* Ga2PAs (Pmc2_1): GGA-PBE calculated band gap 0.82 eV; vs experiment: GaP0.5As0.5 (alloy, F-43m): band gap = 2.05 eV
* FeNi2(110) (I4/mmm), 3.6 Å slab: GGA-PBE net magnetic moment 1.46 μB/atom
* L10 MnGa (P4/mmm), (110) surface, 5.8 Å film: GGA-PBE density of states within about 0.2 eV of the Fermi level 0.787 states/eV per atom, spin polarisation near the Fermi level -16.05 %, largest spin moment on one atom 3.211 μB
* TiAu4(001) (I4/m), 7.9 Å slab: PET-OMat-S (machine-learned potential) surface energy 1.35 J/m2